First-principles data

BiLi2Se3 [P-1] was studied in DFT (r2SCAN), where its ΔEf equals -0.85 eV/atom. Within hybrid DFT (HSE06), K6MgH8 [Fm-3m] is found to have a calculated energy gap of 3.35 eV. Within DFT-PBEsol, a (20-1) slab of Sn4Ni3 [C2/m] (treated as non-magnetic) is found to have a surface energy of 1.13 J m-2. A (001) slab of Sn5Se6 [C2/m] was studied in r²SCAN+rVV10, where its surface energy equals 0.18 J m-2. Within DFT (r2SCAN), a (110) slab of FeMn7 [Fm-3m] is found to have a surface energy of 1.86 J m-2. perovskite NbCaO3 was studied in r²SCAN+DMFT at 600 K, paramagnetic, where its DMFT mass enhancement equals 1.35, its γ per formula unit (DMFT) equals 7.1 mJ/(mol K²), its largest instantaneous local magnetic moment along one axis from DMFT equals 1.48 Bohr magnetons, its largest persistent on-site moment along one axis in the paramagnetic DMFT solution equals 0.30 Bohr magnetons and its paramagnetic DMFT band gap equals 0.0 eV. antipovite (Cu5O10P2) was studied in r²SCAN+U, where its largest site-resolved magnetic moment equals 0.72 Bohr magnetons, its μ_0M_s equals 0.00 T and its energy of the lowest non-ferromagnetic order relative to the ferromagnetic state equals -16 meV per magnetic atom. barium monoferrite (Fe2BaS4) [I4/m] was studied in DFT (r2SCAN), where its volume equals 23.0 Å³ per atom. Within DFT (r2SCAN), a (111) slab of cubic Laves phase Rh2La is found to have a surface energy of 1.56 J m-2. Within DFT (r2SCAN), Mg2NF [I4_1/amd] is found to have a calculated energy gap of 2.91 eV. Hg4MgTe5 [I-4m2] was studied in r²SCAN+rVV10, where its net magnetization equals 0.00 μ_B/atom. A (21-31) slab of MnAg6F12 [R-3] was studied in DFT (r2SCAN), where its workfunction equals 6.53 eV.